First-principles data

DFT (LDA) run on (110) superlattice composed of the perovskites SrTiO3 and SrSnO3, repeating sequence of 1 then 1 cation planes, unstressed cell (remark: not checked against measurements) finished: energy of formation from the perovskites, 0.5 SrTiO3 + 0.5 SrSnO3 = 65.7 meV per formula unit